According to SCAN, Ti₃TaC₄ in No. 221 (remark: doubtful: it includes the strain energy of another functional's geometry) has an alloy formation enthalpy from the Fm-3m parent compounds TaC and TiC of -63.35 meV atom⁻¹.